DFT results

Task: estimate the r2SCAN result for the point defect V_{O}⁰ in monoclinic sodium strontium zinc oxide NaSr₅Zn₆O₁₂ in No. 4 (O-rich conditions).
Answer: defect formation enthalpy ΔHf 0.36 eV

Q: What does r2SCAN+rVV10 give for the point defect V_{Se}⁰ in rhombohedral Ba₃MgCdAs₂Se₂ in No. 160 (Se-rich conditions)?
A: The defect formation enthalpy ΔHf is 4.94 eV.

Task: estimate the r2SCAN result for the point defect V_{N}⁰ in cubic ScN (N-rich conditions).
Answer: defect formation enthalpy ΔHf 3.27 eV

Q: What does r2SCAN give for the point defect V_{S}⁰ in triclinic NaSr₃SiS₃ in No. 2 (S-rich conditions)?
A: The defect formation enthalpy ΔHf is 4.62 eV.

Q: What does r2SCAN give for the point defect V_{O}⁰ in monoclinic cesium aluminum tin oxide CsAlSnO₄ in No. 4 (O-rich conditions)?
A: The defect formation enthalpy ΔHf is 3.69 eV.

Q: What does r2SCAN give for a neutral O vacancy in Li3InV2O8 in P4332 (O-rich)?
A: The defect formation enthalpy ΔHf is 4.88 eV.

Q: What does r2SCAN give for the point defect V_{S}⁰ in orthorhombic Ca₆Cd₂As₂S₅ in No. 65 (S-rich conditions)?
A: The defect formation enthalpy ΔHf is 5.13 eV.

Q: What does r2SCAN give for the point defect V_{Si}⁰ in triclinic Si₂As₂H₇ in No. 2 (Si-rich conditions)?
A: The defect formation enthalpy ΔHf is 0.26 eV.